First-principles data

Formula, Symmetry, System, Theory, Result
Ir7Pt, No. 2, "substitutional Ga on the Pt site, 1 of 4 replaced", DFT (PBE), ΔE_sub -0.79 eV
As2K4Zn, No. 166, -, HSEsol, calculated largest spacing between adjacent energy levels near the Fermi level 1.429 eV; calculated highest occupied to lowest unoccupied eigenvalue gap 1.429 eV